DFT results

Formula  Symmetry  Theory  Formation energy [eV/atom]
Rb3AgI2  Immm  HSE06  -1.08